{"formula": "titanium orthosilicate", "sg": "Cmmm", "case": "with the lattice vectors of SnSiO4", "xc": "PBEsol+U", "directionally averaged hole effective mass (harmonic mean) [m_0]": 1.649}
{"formula": "ordered W0.75Mo0.25Te2", "sg": "P-6m2", "case": "ε = +2.4% along [11-20], all other strain components zero", "xc": "PBE", "remark": "doubtful", "directionally averaged hole effective mass (harmonic mean) [m_0]": 1.108}
{"formula": "O7Pb3Zr2", "sg": "I4/mmm", "case": "pressurized to 3 GPa", "xc": "mBJ", "directionally averaged hole effective mass (harmonic mean) [m_0]": 0.626}
{"formula": "ordered In0.5Sc0.5N", "sg": "R3m", "xc": "r2SCAN", "directionally averaged hole effective mass (harmonic mean) [m_0]": 0.931}
{"formula": "strontium peroxide", "sg": "I4/mmm", "case": "with the lattice vectors of BaO2", "xc": "optB88-vdW", "directionally averaged hole effective mass (harmonic mean) [m_0]": 2.475}
{"formula": "Cs2SrV4O12", "sg": "P4/mmm", "case": "-1.5% uniaxial strain along [001]", "xc": "r2SCAN", "directionally averaged hole effective mass (harmonic mean) [m_0]": 2.641, "strain-induced change in total energy [meV atom⁻¹]": 0.960, "axial stress under uniaxial loading (tensile positive) [GPa]": -1.008}
{"formula": "WMoSSe3", "sg": "P3m1", "case": "+2% uniaxial strain along [11-20]", "xc": "LDA", "directionally averaged hole effective mass (harmonic mean) [m_0]": 0.766}
{"formula": "Ge2HfN8Si3", "sg": "C2", "xc": "PBEsol", "remark": "doubtful", "directionally averaged hole effective mass (harmonic mean) [m_0]": 1.550}
{"formula": "O2SnZn", "sg": "P4mm", "xc": "LDA", "remark": "doubtful", "directionally averaged hole effective mass (harmonic mean) [m_0]": 1.062}
{"formula": "NOTa", "sg": "C2/m", "case": "+1.6% equibiaxial strain in (001)", "xc": "r2SCAN", "remark": "doubtful", "directionally averaged hole effective mass (harmonic mean) [m_0]": 1.308, "strain-induced change in total energy [meV atom⁻¹]": 10.10}
{"formula": "ordered HfGe0.5Si0.5O4", "sg": "I-4", "xc": "PBE", "remark": "doubtful", "directionally averaged hole effective mass (harmonic mean) [m_0]": 1.504}
{"formula": "AlIn2N3", "sg": "P-3m1", "case": "uniaxial [11-20] strain of +2.4%", "xc": "PBEsol", "directionally averaged hole effective mass (harmonic mean) [m_0]": 0.621, "strain-induced change in total energy [meV atom⁻¹]": 5.040, "axial stress under uniaxial loading (tensile positive) [GPa]": 6.062}
{"formula": "ordered Mg0.5Zn0.5In2O4", "sg": "F-43m", "case": "-3% equibiaxial strain in (001)", "xc": "PBE", "remark": "doubtful", "directionally averaged hole effective mass (harmonic mean) [m_0]": 3.784}
{"formula": "calcium peroxide", "sg": "I4/mmm", "xc": "r2SCAN", "directionally averaged hole effective mass (harmonic mean) [m_0]": 2.023}
{"formula": "YGaAl4N6", "sg": "Cm", "case": "+3% biaxial strain in the (100) plane", "xc": "PBEsol", "directionally averaged hole effective mass (harmonic mean) [m_0]": 1.395, "strain-induced change in total energy [meV atom⁻¹]": 18.09, "mean in-plane stress σ∥ (positive = tensile) [GPa]": 7.843}
{"formula": "Ge5SnN8", "sg": "Pm", "case": "+0.5% biaxial strain in the (100) plane", "xc": "PBEsol", "remark": "doubtful", "directionally averaged hole effective mass (harmonic mean) [m_0]": 8.001}
{"formula": "HfZr3S8", "sg": "P-4m2", "xc": "PW91", "directionally averaged hole effective mass (harmonic mean) [m_0]": 0.392}
{"formula": "SrBaHfTiO6", "sg": "P4/mmm", "xc": "r2SCAN", "remark": "doubtful", "directionally averaged hole effective mass (harmonic mean) [m_0]": 1.416}
{"formula": "PbSi5C6", "sg": "P3m1", "xc": "LAK", "directionally averaged hole effective mass (harmonic mean) [m_0]": 0.641}
{"formula": "O7ScSi2Y", "sg": "C2", "xc": "LDA", "directionally averaged hole effective mass (harmonic mean) [m_0]": 2.304}
{"formula": "Ge2S5Sc2", "sg": "P-3m1", "xc": "LDA (VWN)", "directionally averaged hole effective mass (harmonic mean) [m_0]": 0.607}
{"formula": "AlBNAs", "sg": "R3m", "xc": "r2SCAN+D3(BJ)", "directionally averaged hole effective mass (harmonic mean) [m_0]": 0.295}
{"formula": "cadmium pyrovanadate", "sg": "C2/m", "case": "-2.4% equibiaxial strain in (001)", "xc": "r2SCAN", "directionally averaged hole effective mass (harmonic mean) [m_0]": 2.164, "strain-induced change in total energy [meV atom⁻¹]": 4.906, "mean in-plane stress σ∥ (positive = tensile) [GPa]": -2.202}
{"formula": "ordered Mg0.25Zn0.75O", "sg": "P3m1", "case": "+1.6% equibiaxial strain in (0001)", "xc": "r2SCAN", "directionally averaged hole effective mass (harmonic mean) [m_0]": 0.754, "strain-induced change in total energy [meV atom⁻¹]": 4.039, "mean in-plane stress σ∥ (positive = tensile) [GPa]": 3.273}